First-principles data

* HfZrS2Se2 [#8], free-standing 2D crystal, 1 ML: r²SCAN+D3(BJ) electron affinity χ 5.06 eV
* TiSiO4 [P-421m], (001) surface, 5.7 Å film: r²SCAN electron affinity χ 4.88 eV
* AuCuSeS3(001) slab [#11], 22.9 Å thick film: PBEsol electron affinity χ 4.62 eV
* Sn2PtS6 [#12], free-standing 2D crystal, 2L: HSE12 electron affinity χ 4.45 eV
* MgCd4S3Te2(100) slab [#119], 8.6 Å thick film: LDA electron affinity χ 4.46 eV
* Cd2In2O5(11-20) slab [#160], 3.5 Å thick film: LDA electron affinity χ 5.27 eV
* cotunnite-type europium(II) chloride(010) slab, 8.8 Å thick film: HSE06 electron affinity χ 2.00 eV
* Pb2AuI7 [P-1], (100) surface, 17.3 Å film: PBEsol electron affinity χ 4.95 eV